DFT results

Compound  Space group  Case  Method  Result
trigonal Tl2CrF6(11-20) surface  P-3m1, #164  8.7 Å film  PBEsol  DOS near E_F (about ±0.2 eV) 0.759 states/eV per atom; spin polarisation near the Fermi level 100 %; maximum local spin moment 1.831 μB
monoclinic Ca2Al2SiGeO8F2  C2, #5  -  SevenNet-l3i5 (machine-learned potential)  Hill shear modulus 65.93 GPa; Young's modulus (Voigt–Reuss–Hill average) 165.7 GPa; maximum zone-centre vibrational frequency of the computational cell 895.5 cm⁻¹; mixing energy relative to CaAlSiO4F and CaAlGeO4F in the C2/c structure 3.517 meV atom⁻¹; Poisson's ratio (Voigt–Reuss–Hill average) 0.257; longitudinal sound speed in the polycrystalline material 7.462 km/s